First-principles data

## β-Zn2BaAs2, neutral As-site vacancy, 25-atom supercell
DFT-PBEsol results
remark: doubtful
density of states within about 0.4 eV of the Fermi level: 0.162 states/eV per atom

## rhombohedral Zr3C2 (zirconium carbide) (No. 167)
DFT-PBE results
density of states within about 0.4 eV of the Fermi level: 0.603 states/eV per atom

## rhombohedral AlInPSb (No. 160)
PBE+D3 results
density of states within about 0.4 eV of the Fermi level: 0.101 states/eV per atom

## ZrTaB4 (P6/mmm), W substituting for Zr, 1 in 4
rSCAN results
density of states within about 0.4 eV of the Fermi level: 0.275 states/eV per atom

## orthorhombic TiIrO4 (titanium iridium oxide) (No. 65), substitutional N impurity at the O site (next to 2 Ir and 1 Ti), 12.5% N doping
DFT-PBEsol results
density of states within about 0.4 eV of the Fermi level: 0.288 states/eV per atom

## rhombohedral Hf4ZrC5 (hafnium zirconium carbide) (No. 166), neutral Hf-site vacancy (site 1 of 2), 30-atom supercell
DFT-PBE results
density of states within about 0.4 eV of the Fermi level: 0.324 states/eV per atom

## hexagonal TaMoN2 (tantalum molybdenum nitride) (No. 187), neutral Mo-site vacancy, 36-atom supercell
DFT-PBE results
density of states within about 0.4 eV of the Fermi level: 0.206 states/eV per atom

## trigonal TiTaTe4 (titanium tantalum telluride) (No. 164), substitutional Hf impurity at the Ti site, on 1 of 4 sublattice sites
rev-vdW-DF2 results
density of states within about 0.4 eV of the Fermi level: 0.546 states/eV per atom

## Pt, substitutional Au atom, on 1 of 27 sublattice sites
DFT (LDA) results
density of states within about 0.4 eV of the Fermi level: 1.468 states/eV per atom

## orthorhombic HfZrC2 (hafnium zirconium carbide) (No. 59), neutral C-site vacancy (next to 2 Hf and 4 Zr), 32-atom supercell
DFT-PBEsol results
density of states within about 0.4 eV of the Fermi level: 0.209 states/eV per atom

## tetragonal NbCo2Al intermetallic (No. 123), neutral antisite Al on the Nb sublattice, 32-atom supercell
DFT-PBE results
density of states within about 0.4 eV of the Fermi level: 0.780 states/eV per atom

## CoNi3Si8 (Pmmm), Fe substituting for Ni (site 1 of 2), 1 in 6
DFT (LDA) results
remark: doubtful
density of states within about 0.4 eV of the Fermi level: 0.220 states/eV per atom

## GeSi4C4Sn (P3m1), neutral C vacancy (site 1 of 4), 30-atom cell
r2SCAN+rVV10 results
density of states within about 0.4 eV of the Fermi level: 0.140 states/eV per atom

## tetragonal CaAl2 intermetallic (No. 141)
DFT (LDA) results
density of states within about 0.4 eV of the Fermi level: 0.519 states/eV per atom

## hexagonal TaMoS4 (tantalum molybdenum sulfide) (No. 187), with +1% equibiaxial strain applied parallel to (0001)
r2SCAN+rVV10 results
density of states within about 0.4 eV of the Fermi level: 0.323 states/eV per atom

## orthorhombic CoNiSi2 (cobalt nickel silicide) (No. 25), substitutional Zn impurity at the Ni site, 12.5% Zn doping
DFT-PBE results
density of states within about 0.4 eV of the Fermi level: 0.375 states/eV per atom
spin polarisation near the Fermi level: -13.56 %
net spin moment of the cell: 1.024 μB
largest spin moment on one atom: 0.145 μB

## monoclinic W2ZrMoTe8 (tungsten zirconium molybdenum telluride) (No. 6)
r2SCAN+D3(BJ)+SOC results
density of states within about 0.4 eV of the Fermi level: 0.378 states/eV per atom

## trigonal Nb2CN (No. 156)
DFT-PBE results
density of states within about 0.4 eV of the Fermi level: 0.405 states/eV per atom

## triclinic AlBNAs (No. 1), neutral N-site vacancy, 36-atom supercell
DFT (r2SCAN) results
density of states within about 0.4 eV of the Fermi level: 0.143 states/eV per atom

## trigonal W3Mo5N8 (tungsten molybdenum nitride) (No. 156), substitutional O impurity at the N site (site 5 of 8), 4.17% O doping
AM05 results
density of states within about 0.4 eV of the Fermi level: 0.424 states/eV per atom

## orthorhombic Ga6SbBi5 (No. 25), neutral Ga-site vacancy (site 2 of 4), 24-atom supercell
DFT (LDA) results
density of states within about 0.4 eV of the Fermi level: 0.358 states/eV per atom

## ThSc3As4 (Pm-3m), neutral Sc vacancy, 32-atom cell
DFT (r2SCAN) results
density of states within about 0.4 eV of the Fermi level: 0.174 states/eV per atom

## CaTaFe4 (F-43m)
DFT-PBEsol results
density of states within about 0.4 eV of the Fermi level: 0.826 states/eV per atom
spin polarisation near the Fermi level: -1.17 %
largest spin moment on one atom: 1.692 μB

## Hf5CN4 (R-3m), neutral N vacancy (site 1 of 2), 30-atom cell
DFT (LDA) results
density of states within about 0.4 eV of the Fermi level: 0.267 states/eV per atom